Computed values

transition-state theory on HSE06-D3(BJ)//r2SCAN+rVV10 run on hydroxylated m-ZrO2(-111) with 4.5 bridging OH/nm², HfCl4 adsorbed on a full inhibitor layer of butanethiol (bound by BuSH + OH* → C4H9S* + H2O; 3.0 per nm²), less one molecule per cell,, cell footprint 1.33 nm², gas pressure set to 10 Pa (remark: not checked against measurements; with estimated vibrations) finished: log10(equilibrium coverage) of the molecularly adsorbed species at 250 °C, as a fraction of sites and with reactions neglected = 0.0
LAK ΔSCF on r2SCAN geometries run on amorphous Ga2O3, O atom (neighbours Ga at 1.84 Å (which has 4 O), Ga at 1.87 Å (4 O), Ga at 2.08 Å (5 O); 3.33 Å from the defect) at an O vacancy (charge +2; the missing O was bonded to 3 Ga; nearest metals Ga at 2.2 Å, Ga at 2.3 Å, Ga at 2.7 Å, Ga at 3.3 Å and Ga at 3.8 Å) (remark: not checked against measurements; a learned potential made the glass; without the cell's charged background, about 0.2 eV higher per unit of positive charge) finished: O 1s core-level shift (CLS) from the mean O binding energy in the pristine film = 0.24 eV
ωB97M-V//ωB97X-D3(BJ) run on gas-phase dissociative ionization e⁻ + Hf(iPr)Cl3 → Hf(iPr)Cl2⁺ (rearranged) + Cl + 2 e⁻ (remark: not checked against measurements) finished: thermodynamic threshold (T = 0 K) = 12.02 eV
DFT-PBEsol run on wurtzite Al0.67Sc0.33N with Ga on 33.3% of the cation sites, stress-free, one quasi-random Sc16Al16Ga16N48 cell (remark: the same calculation in r2SCAN+rVV10 missed its lab check) finished: squared thickness-mode coupling factor k_t² = 15.1 %
DD-RSH-CAM run on wurtzite ZnO (P63mc), interstitial Si (remark: this charge state isn't settled) finished: nearest-neighbour distance d_NN of Si (neighbour: O), charge +4 = 1.63 Å, nearest-neighbour distance d_NN of Si (neighbour: O), charge +3 = 1.62 Å
HSE06 on r2SCAN geometries run on amorphous In2O3, O atom (bonded to 3 In; to 4 In without the defect; 2.79 Å from the defect) at an O vacancy (charge +2; the missing O was bonded to 3 In; nearest metals In at 2.2 Å, In at 2.4 Å, In at 2.6 Å, In at 3.2 Å and In at 3.6 Å) (remark: such values missed their lab check; a learned potential made the glass) finished: ¹⁷O quadrupole coupling C_Q (eQV_zz/h) = 5.65 MHz
rev-vdW-DF2 run on reaction Al(N(CH3)2)Cl* → Al(N(CH3)2)* + Cl* on Al-terminated θ-CuAl2(001) (remark: this method missed its lab check; the surface itself rearranges) finished: forward activation barrier from the adsorbed reactant = 0.78 eV
r2SCAN-D4/SMD//B3LYP-D4 run on reaction of liquid water with Si(GeH3)2(OH)-H (a cluster model of SiGe) that breaks the Si-H bond, associative mechanism, in pure water, 3 extra water molecules treated explicitly (remark: this method missed its lab check) finished: overall free-energy barrier ΔG‡ (25 °C, largest climb from the reactants or any earlier minimum) = 81.9 kJ/mol, log10 k (Eyring, per bond, k in s⁻¹, 25 °C, pure water) = -1.6
harmonic transition-state theory on rev-vdW-DF2 run on the reaction CCHC* → CHC* + C* on Rh(111) precovered with 13.9 O per nm², 1.01 nm² cell (remark: this method missed its lab check on clean surfaces' barriers; the surface itself rearranges; the layer rearranges into a higher form than its reference, and a lower one may exist; an adsorbed state may be short-lived; the saddle has no imaginary mode on a rigid slab; the barrier may be too low, as DFT didn't follow the whole path) finished: log10 k_fwd (s⁻¹) at 200 °C = -9.8, log10 k_fwd (s⁻¹) at 300 °C = -5.7, log10 k_fwd (s⁻¹) at 400 °C = -2.8
r2SCAN+rVV10 run on rutile TiO2 codoped with 2 In_Ti and 1 W_Ti per 8 f.u., lowest-energy config. found, stress = 0, s.g. Imm2, ideal-rutile axes a ≤ b (remark: not checked against measurements; the cell is polar, so this may be a frozen ferroelectric's response; undoped rutile TiO2 comes out much too soft; includes local shifts around the defects) finished: formal-charge ionic polarization = 13.7 μC cm⁻²
ωB97M-V/SMD//B3LYP-D4 run on aqueous cleavage of the Si-C bond of Si(OH)3-C≡CH (a cluster model of a low-k film, as made or after a plasma) by OH⁻, 3 additional explicit H₂O, etchant at 1 mol L⁻¹, associative reaction path (remark: this method missed its lab check) finished: overall free-energy barrier ΔG‡ (25 °C, largest climb from the reactants or any earlier minimum) = 55.1 kJ/mol, log10(k_Eyring/s⁻¹) per bond at 25 °C with 1 mol/L etchant = 3.1, log k_2 (Eyring, per bond, k_2 in M⁻¹ s⁻¹, 25 °C, infinite dilution) = 6.8
PBEsol + a wind-force scattering model run on W (Im-3m), exchange of a solute Pt atom with a neighboring W vacancy, jump vector (0.5, 0.5, 0.5) in fractional coordinates, jump length 2.74 Å (remark: the same calculation in r2SCAN missed its lab check; its sign is often wrong in transition metals) finished: electron-wind coefficient K = Z*_wind ρ for current along the jump (negative for a push along the electron flow) = -256 μΩ cm
optB88-vdW//rev-vdW-DF2 run on CH3CHCH* dissociation to CH2CHCH* + H* on the RhAl(110) surface exposing both Al and Rh (remark: the same calculation in rev-vdW-DF2 missed its lab check) finished: forward activation barrier from the adsorbed reactant = 1.06 eV
DD-PBE0 run on O vacancy in amorphous In–Ga–Zn–O with a cation ratio In:Ga:Zn of 3:1:2, mean over samples, E_F = E_CBM, vs. ½O2 (remark: a learned potential made the glass; not checked against measurements) finished: E_f + E_m (lowest formation energy, long-range migration barrier), q = +2 = 3.66 eV
HISS + transition-state theory with a kT/h prefactor run on normal O site near the interface of an amorphous SiO2 film on amorphous InGaZnO4, 1.5 Å into the amorphous SiO2 from interface 2, total charge +1, reaction: among the atoms of O-H, a step that breaks Ga-O, Zn-O, Zn-O and O-H and forms Ga-O and O-H (remark: one path at one site in one model; a more direct path may be much lower; an end point may not be fully relaxed; more than one step, with one saddle converged; not checked against measurements) finished: base-10 logarithm of the reverse rate constant (s⁻¹) including zero-point energy at 125 °C = -0.9, base-10 logarithm of the reverse rate constant (s⁻¹) including zero-point energy at 400 °C = 5.0
RPBE//rev-vdW-DF2 run on Al(CH3)3F* + TiF3* → Al(CH3)2F* + Ti(CH3)F3* on Al3Ti(110) (Al termination) finished: activation energy E_a (reference: reactants adsorbed separately) = 0.27 eV